First-principles data

Si2N2O (space group Cmc21), C on N's site next to interstitial H
functional: HSE06
remark: C_N–H_i(-2) is lower with its parts further apart
E(0/-2) - E<sub>VBM</sub>: 5.53 eV
E<sub>CBM</sub> - E(0/-2): 1.08 eV

MoS2 (space group P63/mmc)
functional: r2SCAN+rVV10
energy cost of exfoliation per unit area (ΔE<sub>exf</sub>): 20.8 meV/Å²
E<sub>exf</sub>: 61 meV/atom
exfoliation energy from a more stable stacking: 22.5 meV/Å²
ionisation energy of the monolayer: 6.15 eV

BaTe3 (space group P-421m), interstitial H
functional: r2SCAN+rVV10 with HSE06 band edges
remark: further charges may be stable
E(+1/-1) - E<sub>VBM</sub>: 0.91 eV
E<sub>CBM</sub> - E(+1/-1): 0.58 eV

Cu2MgSiSeS3 (space group Cm), P on Si's site, in the growth that favours it most
functional: r2SCAN with HSE06 band edges
defect formation energy ΔH<sub>D</sub>,q (q = +1, E<sub>F</sub> = E<sub>V</sub>): 0.62 eV
defect formation energy ΔH<sub>D</sub>,q (q = 0, E<sub>F</sub> = E<sub>V</sub>): 2.19 eV
defect formation energy ΔH<sub>D</sub>,q (q = -1, E<sub>F</sub> = E<sub>V</sub>): 3.88 eV
defect formation energy ΔH<sub>D</sub>,q (q = -2, E<sub>F</sub> = E<sub>V</sub>): 6.30 eV
defect formation energy ΔH<sub>D</sub>,q (q = -3, E<sub>F</sub> = E<sub>V</sub>): 8.95 eV

TiNiGa (10-10) surface (space group P-62m), terminated by TiNiGa over Ga and, on the other side, terminated by Ga over Ni
functional: r²SCAN
averaged surface energy E<sub>surf</sub>: 2.19 J m-2
half the trace of the mean surface stress tensor (tensile positive): 2.0 N/m

Cu<sub>2</sub>B<sub>2</sub>SeS<sub>3</sub> (space group C2), H in an interstitial position
functional: HSE06
E(+1/-1) - E<sub>VBM</sub>: 0.88 eV
E<sub>CBM</sub> - E(+1/-1): 1.69 eV

Sr<sub>3</sub>MgGeN<sub>4</sub> (space group Pnna), neutral vacancy on the Ge sublattice, under germanium-rich conditions
functional: r²SCAN
energy of formation: 5.4 eV

MgNiO2 (space group I41/amd), (100) surface, ending in MgNiO2 over MgNiO2, from the bulk band edges
functional: r2SCAN+U
ionization energy: 5.2 eV

ZrNiGa<sub>2</sub> (100) surface (space group I4mm), terminated by ZrNi over 2 Zr
functional: r²SCAN
surface energy γ: 1.7 J m-2

AgCoPO<sub>4</sub> (011) surface (space group P-1), terminated by 2 O over AgCoP, from the bulk band edges
functional: r2SCAN+U
ionization energy: 6.7 eV

Ba<sub>2</sub>HfSe<sub>2</sub>S<sub>2</sub> (space group I4/mmm), Hf-site Al
functional: r2SCAN+rVV10 with HSE06 band edges
remark: further charges may be stable
N<sub>unpaired</sub> (q = 0): 1
N<sub>unpaired</sub> (q = -1): 0.00

Cu2MgSnSe4 (space group I-4), Li on Mg's site, in the growth that favours it most
functional: r2SCAN with HSE06 band edges
defect formation energy ΔH<sub>D</sub>,q (q = 0, E<sub>F</sub> = E<sub>V</sub>): 0.73 eV
defect formation energy ΔH<sub>D</sub>,q (q = -1, E<sub>F</sub> = E<sub>V</sub>): 0.78 eV

K<sub>4</sub>GeSe<sub>4</sub> (space group P-43n)
functional: r2SCAN+rVV10
E above hull: 0.0 meV/atom
atomisation energy per atom: 3.25 eV atom⁻¹
density: 3.15 g/cm³
experimental value: K4GeSe4 (cubic): density 3.155 g/cm³ (203 K, X-ray density)

AgZn<sub>2</sub>AlSe<sub>4</sub> (space group I-42m), vacancy on the Ag sublattice
functional: r2SCAN with HSE06 band edges
remark: further charges may be stable
no-phonon line energy for electron trapping by the defect in charge state 0: 1.93 eV
relaxation energy for electron capture in charge state 0: 0.41 eV
average phonon energy ⟨ħω⟩ for electron trapping at a defect of charge 0: 23 meV
lower bound on the HR factor for electron capture at charge 0: 17.8
classical electron capture barrier ΔE<sub>b</sub> (initial charge 0): 1.44 eV
luminescence peak if a centre of charge 0 captures an electron radiatively: 1.53 eV

ordered CdTe<sub>0.25</sub>Se<sub>0.75</sub> (100) surface (space group Pmm2), terminated by Cd<sub>2</sub>Se<sub>2</sub> over Cd<sub>2</sub>TeSe, from the bulk band edges
functional: HSE06
ionization energy: 5.9 eV

CuSbS<sub>3</sub> (space group R-3), Cu-site Tb
functional: HSE06
remark: further charges may be stable; 4f levels left out
E(+2/+1) - E<sub>VBM</sub>: 0.83 eV
E<sub>CBM</sub> - E(+2/+1): 0.04 eV
E(+1/0) - E<sub>VBM</sub>: 0.87 eV
E<sub>CBM</sub> - E(+1/0): 0.00 eV